Computed values

SnGeSi₂ (space group I2₁2₁2₁) was studied in DFT-r2SCAN, where its E_form equals 0.07 eV atom⁻¹.
Within r²SCANh, V₂SiO₅ (space group Fddd) is found to have an E_form of -2.93 eV atom⁻¹.
Within DFT-r2SCAN, In₅Sn₂₄Sb₅ (space group F4̄3m) is found to have an E_form of 0.02 eV atom⁻¹.
Within rev-vdW-DF2, ScTeI (space group Pmmn) is found to have an E_form of -1.25 eV atom⁻¹.
Within r²SCAN+rVV10, Zr₁₀Ir₉AuGe₂Sb₈ (space group Cm) is found to have an E_form of -1.02 eV atom⁻¹.
Within DFT-r2SCAN, HfGe₂ (space group Fddd) is found to have an E_form of -0.43 eV atom⁻¹.
Within DFT-r2SCAN, MgAl₅ (space group P6₃/mmc) is found to have an E_form of 0.03 eV atom⁻¹.
Na3Al3Te2O12 (space group Ia-3d) was studied in DFT-r2SCAN, where its E_form equals -2.20 eV atom⁻¹.
NaVS₂ (space group C2/m) was studied in DFT-r2SCAN, where its E_form equals -1.33 eV atom⁻¹.
Os₂AgB₃ (space group P3̄m1) was studied in r²SCAN+rVV10, where its E_form equals -0.18 eV atom⁻¹.
In the lab, CdS (ZnS type) shows a formation enthalpy of -162 kJ/mol, or -0.84 eV/atom. Within r²SCAN+D4, CdS (space group P6₃/mmc) is found to have an E_form of -0.73 eV atom⁻¹.
MgFeCo2 (space group Fm-3m) was studied in DFT-r2SCAN, where its E_form equals 0.09 eV atom⁻¹.
Within DFT-r2SCAN, Tc₉Ni (space group P2₁/m) is found to have an E_form of -0.04 eV atom⁻¹.
Within DFT-r2SCAN, KNaSnSi₃As₆ (space group C2/c) is found to have an E_form of -0.30 eV atom⁻¹.
Within DFT-r2SCAN, BaSrScGaO₅ (space group C2) is found to have an E_form of -3.05 eV atom⁻¹.
Experiment gives CrO2 (P42/mnm) a formation enthalpy of -598 kJ/mol, or -2.066 eV/atom (298 K). Within DFT-r2SCAN, CrO₂ (space group Pbcn) is found to have an E_form of -2.15 eV atom⁻¹.
Within DFT-r2SCAN, Y2PaRu2 (space group C2/c) is found to have an E_form of -0.53 eV atom⁻¹.
Within DFT-r2SCAN, Ir7Pt9BeSi7 (space group R3m) is found to have an E_form of -0.69 eV atom⁻¹.
Within DFT-HSE06, low-pressure Mg₃BN₃ is found to have an E_form of -0.90 eV atom⁻¹.
Within DFT-r2SCAN, MgHf₆N₈ (space group Fm3̄m) is found to have an E_form of -1.81 eV atom⁻¹.
Fe₂Sn₃Sb (space group Fmm2) was studied in DFT-r2SCAN, where its E_form equals 0.15 eV atom⁻¹.
Na₂CdBr₄ (space group Pbam) was studied in r²SCAN+rVV10, where its E_form equals -1.46 eV atom⁻¹.
Within r²SCAN+rVV10, RaTiS3 (space group P63/mmc) is found to have an E_form of -1.96 eV atom⁻¹.
Within DFT-r2SCAN, Mn₅N₃ (space group I4/mmm) is found to have an E_form of -0.54 eV atom⁻¹.